First-principles data

- Y$_{2}$Ge$_{2}$O$_{7}$ in C2/m, with the lattice vectors of Y$_{2}$Si$_{2}$O$_{7}$: PBEsol VRH shear modulus G 25.23 GPa, Hill-averaged Young's modulus 71.38 GPa, polycrystalline Poisson's ratio ν (Hill average) 0.415, polycrystalline longitudinal sound velocity 5.845 km s⁻¹, S-wave velocity of the polycrystalline material 2.230 km s⁻¹
- Ti$_{2}$ZnSn in Pmmm: r²SCAN+rVV10 (remark: without LO-TO splitting) highest phonon wavenumber at q = 0 (without LO–TO splitting) 275 cm^-1